## AlN [P63mc], periodically ordered alloy containing 1 Si_N per 8 N lattice sites, wurtzite-type, uncharged Al8N7Si cell in space group P3m1, [0001] tensile loading with all other stresses relaxed to zero
RPBE results
true axial stress σ_t under 1% tensile strain: 2.65 GPa
true axial stress σ_t under 2.5% tensile strain: 6.57 GPa
true axial stress σ_t under 5% tensile strain: 12.7 GPa
true axial stress σ_t under 7.5% tensile strain: 18.0 GPa
true axial stress σ_t under 8.8% tensile strain: 19.9 GPa
true axial stress σ_t under 10% tensile strain: 21.1 GPa

## Si [Fd-3m], periodically ordered alloy containing 1 Pb_Si per 16 Si lattice sites, charge-neutral Si15Pb cell with F-43m symmetry, under [111] uniaxial tensile stress, remaining stresses zero
PBEsol results
true axial stress σ_t under 15% tensile strain: 16.6 GPa
true axial stress σ_t under 16.7% tensile strain: 16.8 GPa
true axial stress σ_t under 17.5% tensile strain: 16.7 GPa
true axial stress σ_t under 18.8% tensile strain: 16.5 GPa
true axial stress σ_t under 20% tensile strain: 15.6 GPa

## cubic RuAl [Pm-3m], stretched along [110], otherwise unconstrained
r²SCAN results
remark: run without spin, though a magnetic state lies lower at the highest stress
true axial stress σ_t under 1% tensile strain: 3.00 GPa
true axial stress σ_t under 2.5% tensile strain: 7.26 GPa
true axial stress σ_t under 5% tensile strain: 13.7 GPa
true axial stress σ_t under 7.5% tensile strain: 19.4 GPa
true axial stress σ_t under 10% tensile strain: 24.4 GPa
true axial stress σ_t under 12.5% tensile strain: 28.7 GPa

## GaAs [F-43m], periodically ordered alloy containing 1 C_As per 8 As lattice sites, charge-neutral Ga8As7C cell with F-43m symmetry, under [111] uniaxial tensile stress, remaining stresses zero
PBEsol results
true axial stress σ_t under 13% tensile strain: 11.7 GPa
true axial stress σ_t under 13.4% tensile strain: 11.7 GPa
true axial stress σ_t under 15% tensile strain: 11.4 GPa
true axial stress σ_t under 17.5% tensile strain: 9.81 GPa